Calculated properties

monoclinic Ba₈PtSi₂O₁₄ (C2/m)
functional: r²SCAN
field gradient Vzz (Si): -0.61 ×10²¹ V/m²
field gradient's asymmetry (Si): 0.46

triclinic C₁₇H₁₅NO₃ (P1̄)
functional: r2SCAN+rVV10
electrons per atom (filled shells, N 2p): 2.6
band centre from the valence band top (filled shells, N 2p): -7.16 eV

monoclinic TlTi₂Cl₆ (C2/m)
functional: HSE06
sizes of the largest moments within atomic spheres (Ti): 1.18 μB

trigonal BaSrPtAu (P3m1)
functional: r²SCAN
width of hyperbolic range: 0.00 eV
mean interband ε2 from 800 to 2500 nm: 14

monoclinic LiAg₂PuO₄ (P2/m)
functional: r2SCAN+U
electrons per atom (filled shells, O 2p): 4.8
band centre from the valence band top (filled shells, O 2p): -3.09 eV

rhombohedral YbPuRu₂ (R3̄m)
functional: r²SCAN
field gradient Vzz (Ru): 14.2 ×10²¹ V/m²
field gradient's asymmetry (Ru): 0.00
quadrupole coupling size (Ru): 158 MHz
highest NQR line (Ru): 47.4 MHz

orthorhombic BaAu₂Al (Pnma)
functional: r²SCAN
remark: metallic, and in good metals electrons carry most of the heat
bulk over shear modulus: 3.07
longitudinal sound speed: 3.05 km/s
transverse sound speed: 1.45 km/s
mean sound speed: 1.63 km/s
Debye temperature: 166 K
minimum lattice thermal conductivity: 0.39 W/(m K)

Au3GaSn (P21/m)
functional: r²SCAN
mean Bader basin volume (Au): 22.4 Å³
mean Bader basin volume (Ga): 14.0 Å³
mean Bader basin volume (Sn): 20.1 Å³